At the GGA-PBE level, Co2I2OSe (P4mm) shows a formation energy of -0.28 eV/atom. According to WC, PTO (PbTiO3) (Pm-3m) (lattice fixed to that of PbHfO3) (remark: doubtful) has an electron effective mass of 0.71 m_e. According to GGA-PBEsol, BiO6Sc2Ti (R3) has a magnetic moment of 0.09 μB/atom. According to GGA-PBEsol, Au2Th (P6/mmm) has a density of states within about 0.2 eV of the Fermi level of 0.601 states/eV per atom and a mean Fermi velocity of 4.949 10⁵ m/s. According to GGA-PBE, AlOs2V (Fm-3m) (remark: without LO-TO splitting) has a highest zone-center phonon of 346 cm-1. At the LDA level, cubic dititanium carbide (+1% isotropic strain within the (001) plane) shows a density of states within about 0.4 eV of the Fermi level of 0.540 states/eV per atom. According to PBE+D3(BJ), Hf5Se7Te3 (P3m1) (+2.25% shear strain between [11-20] and [0001]) has a density of states within about 0.4 eV of the Fermi level of 0.189 states/eV per atom, an energy relative to the unstrained cell of 0.628 meV/atom and a shear stress of 0.346 GPa. At the HSE06@PBE level, ordered Hf0.75Zr0.25Se2 (P2/m) shows a calculated smallest direct gap of 1.155 eV. At the GGA-PBE level, Ba2ZnS3 (Pnma) (-1.5% biaxial strain in the (001) plane, other dimensions held) shows a mean distance to the nearest neighbour of 2.632 Å, a shortest distance from Zn to its first shell of neighbours of 2.329 Å and a longest distance from Zn to its first shell of neighbours of 2.455 Å. According to TPSS, Cu5HgSbO6 (P-31c) (remark: doubtful: it includes the strain energy of another functional's geometry) has a formation energy of -0.58 eV/atom. According to r²SCAN, a two-dimensional (2D) nanosheet of ordered GeSe0.5Te0.5 (in-plane εxx = εyy = +1%) has an electron effective mass of 0.20 m_e. According to GGA-PBEsol, zirconium silicate (ZrSiO4) (P63mc) ((0001)-plane biaxial strain: +3%, cell clamped out of plane) has a mean distance to the nearest neighbour of 1.707 Å, a shortest distance from Si to its first shell of neighbours of 1.654 Å and a longest distance from Si to its first shell of neighbours of 1.657 Å.